orthorhombic ZnInNO(100) surface (space group Pca21, #29) (5.9-Å-thick slab) was studied in HISS (remark: doubtful: it includes the strain energy of another functional's geometry), where its surface energy equals 1.0 J/m2.
rhombohedral Ir3Co4(11-20) surface (space group R3m, #160) (5.2-Å-thick slab) was studied in MACE-MPA-0 (machine-learned potential), where its surface energy equals 2.5 J/m2.
tetragonal CdS(001) surface (space group P42/mnm, #136) (10.4-Å-thick slab) was studied in optB88-vdW (remark: doubtful: it includes the strain energy of another functional's geometry), where its surface energy equals 0.6 J/m2.
Within r2SCAN, tetragonal PbClI(100) surface (space group P4/nmm, #129) (9.5-Å-thick slab) is found to have a surface energy of 0.1 J/m2.
The (110) surface of ScZr2Fe (space group Pnma) (7.7 Å film) was studied in HSE03 (remark: doubtful: it includes the strain energy of another functional's geometry), where its surface energy equals 1.7 J/m2.
Within HSE06, the (001) surface of ZrCoSi (space group Pnma) (7.0 Å film) (remark: doubtful: it includes the strain energy of another functional's geometry) is found to have a surface energy of 2.8 J/m2.
monoclinic RuAsSe(100) surface (space group P21/c, #14) (11.2-Å-thick slab) was studied in PET-OMat-S (machine-learned potential), where its surface energy equals 1.0 J/m2.
orthorhombic RuIr(001) surface (space group Pmma, #51) (9.4-Å-thick slab) was studied in HSE06 (remark: doubtful: it includes the strain energy of another functional's geometry), where its surface energy equals 3.2 J/m2.
The (010) surface of GeSiO4 (space group Cmmm) (12.3 Å film) was studied in LDA, where its surface energy equals 1.4 J/m2.
rhombohedral BaSrPBr(11-20) surface (space group R3m, #160) (4.5-Å-thick slab) was studied in PBEsol, where its surface energy equals 0.5 J/m2.
Within PBEsol, the (11-20) surface of TiSe (space group P-6m2) (10.1 Å film) is found to have a surface energy of 1.5 J/m2.
The (11-20) surface of In2GaNSb2 (space group P3m1) (4.1 Å film) was studied in r2SCAN+D3(BJ)+SOC (remark: doubtful: it includes the strain energy of another functional's geometry), where its surface energy equals 0.3 J/m2.
The (100) surface of Th2NSbO (space group I-4m2) (8.0 Å film) was studied in r2SCAN (remark: doubtful: it includes the strain energy of another functional's geometry), where its surface energy equals 1.4 J/m2.
tetragonal FeSi2(001) surface (5.1-Å-thick slab) was studied in PBEsol, where its surface energy equals 2.2 J/m2.
monoclinic GaAl3P2Sb2(010) surface (space group Cm, #8) (6.2-Å-thick slab) was studied in HSE06, where its surface energy equals 0.7 J/m2.
rhombohedral Sc4Pd2Al(0001) surface (space group R-3m, #166) (14.7-Å-thick slab) was studied in MS-B86bl, where its surface energy equals 0.9 J/m2.